Computed values

periclase (MgO), N–H complex (N_O–Hᵢ), net charge -1, electron spin 1/2, roughly Cs local symmetry by PBEsol on HSE06 geometries (remark: this charge is never the stable one) -> sum of H atomic spin populations 0.46 electrons, sum of Mg atomic spin populations 0.05 electrons, sum of N atomic spin populations 0.00 electrons, sum of O atomic spin populations 0.49 electrons